## elpasolite Rb$_2$NaYF$_6$ (Fm$\bar{3}$m)
HSE results
ε$_∞$: 1.98
lowest Γ-point optical vibrational wavenumber: -49 cm^-1
highest phonon frequency at Γ with the non-analytical term correction: 492 cm^-1

## Tl$_2$ThSnTe$_4$ (Imma)
r²SCAN results
ε$_∞$: 12.58

## CsAcO2 (R3m)
GGA-PBEsol results
ε$_∞$: 4.09
lowest Γ-point optical vibrational wavenumber: 35 cm^-1
highest phonon frequency at Γ with the non-analytical term correction: 422 cm^-1
lattice contribution to the static permittivity: 15.3
mean polar phonon frequency: 101 cm^-1

## Na$_2$NiP$_2$ (Cmcm)
r²SCAN results
ε$_∞$: 14.67

## MoPoTe (Pnma)
r²SCAN results
ε$_∞$: 15.55
lowest Γ-point optical vibrational wavenumber: 14 cm^-1
highest phonon frequency at Γ with the non-analytical term correction: 278 cm^-1

## Bi$_2$O$_3$ (P$\bar{4}$2$_1$c)
r²SCAN results
ε$_∞$: 5.72
lowest Γ-point optical vibrational wavenumber: 30 cm^-1
highest phonon frequency at Γ with the non-analytical term correction: 646 cm^-1

## CsNaPtP$_2$ (Cmcm)
r²SCAN results
ε$_∞$: 9.41

## Tl$_2$SrO$_2$ (R$\bar{3}$m)
r²SCAN results
ε$_∞$: 6.11
lowest Γ-point optical vibrational wavenumber: 32 cm^-1
highest phonon frequency at Γ with the non-analytical term correction: 441 cm^-1